When MnP-type NiSi with W substituted on Si sites at the (011) twin boundary (most stable site, one solute atom per 0.66 nm²) is calculated with r2SCAN meta-GGA, the shortest W-Ni distance from the solute is 2.38 Å, the shortest W-Si distance from the solute is 2.54 Å, the Bader charge of the W solute is 0.74 e and the Voronoi volume of the W solute is 13.7 Å³.